First-principles data

We ran LAK on r2SCAN geometries on an O atom (bonded to 3 In and 1 Ga at 1.89 to 2.38 Å) in amorphous InGaZnO4 quenched at 270 K/ps (quenched sample no. 6, free of defects) (remark: such values missed their lab check; a learned potential made the glass) and found that its ¹⁷O quadrupolar coupling constant C_Q is -2.37 MHz.